[revPBE+D3] ordered InTe0.5Se0.5 (space group R3m), two-dimensional (2D) nanosheet, 1L (remark: doubtful): EA = 4.39 eV
[PBE] (10-10)-oriented AlN surface, film thickness 5.4 Å: EA = 3.12 eV; vs observed: AlN (P63mc): electron affinity = 1.9 eV
[PBEsol] (100)-oriented rutile TiO2 surface (space group P4_2/mnm), film thickness 4.6 Å: EA = 4.70 eV; vs observed: TiO2 (rutile, P42/mnm): electron affinity = 4 eV (single crystal, vacuum-reduced n-type, derived using Au work function 4.9 eV, Au Schottky barrier height)
[PBE+D3(BJ)] In2SeS (space group P3m1), sheet, 3 layers (remark: doubtful): EA = 5.04 eV
[PBEsol] (11-20)-oriented ordered Sc0.75In0.25N surface (space group R-3m), film thickness 6.4 Å: EA = 3.08 eV
[HSE06@PBE] BaZnAsF (space group P4/nmm), (100) surface, 8.4 Å film: EA = 2.32 eV
[HSE06@PBE] (10-10)-oriented WZ InP surface, film thickness 10.8 Å: EA = 3.90 eV; vs observed: InP (cubic, F-43m): electron affinity = 4.4 eV
[optB88-vdW] Sc5InN6 (space group C2/m), (100) surface, 9.6 Å film: EA = 3.09 eV
[PBEsol] (100)-oriented CsCuO surface (space group Cmcm), film thickness 5.9 Å: EA = 1.21 eV
[HSE06] MgTiO3, O-site Cl in a sheet, 1 of 18 replaced (remark: doubtful): EA = 1.58 eV
[HSE06] VCl3, sheet: EA = 5.05 eV
[PBEsol] (11-20)-oriented ordered Sc0.5In0.5N surface (space group R-3m), film thickness 9.8 Å: EA = 3.81 eV